Calculated properties

crystal, space group, case, measured, theory, result
AlB2-type tantalum diboride, -, lattice fixed to that of MoB2, unstrained TaB2 (P6/mmm): Debye temperature = 545 K, r2SCAN meta-GGA, elastic Debye temperature 674.9 K
HfNbC2, R-3m, lattice fixed to that of TaNbC2, -, LAK, computed band gap 0.00 eV
ordered Ga0.5Al0.5As0.5Sb0.5, P3m1, -, -, HSE03, computed band gap 0.00 eV
BAlAsSb, Pmm2, -, -, revPBE, density of states within about 0.2 eV of the Fermi level 0.059 states/eV per atom